cubic AlRu (Pm-3m, cubic), Ar at the Al position (Ar(Al))
functional: DFT (r2SCAN)
remark: not checked against measurements
formation energy above that of the most favorable Ar site, at the Ru-rich extreme where the formation energy of a native defect falls to zero: 0.81 eV
formation energy above that of the most favorable Ar site, at the Al-rich extreme where the formation energy of a native defect falls to zero: 2.71 eV
formation energy above that of the most favorable Ar site, for chemical potentials at the middle of their allowed range: 1.76 eV